| crystal | system | method | remark | per-cell infrared absorption intensity for light polarized normal to the surface [km/mol] |
|---|---|---|---|---|
| α-cristobalite SiO2(101) with 4.9 single silanols per nm² | band of the Si-O stretch of O bonded to Hf and Si (mixed with the rock of CH3 bonded to C; one mode per cell) at the reacting site after the step O-HfCl3* + iPrOH → O-HfCl2(OiPr)* + HCl (earlier: HfCl4 binds at O-H and loses Cl as HCl), 1.6 nm² cell | r²SCAN+rVV10 | not checked against measurements; the product may have lower forms | 99 |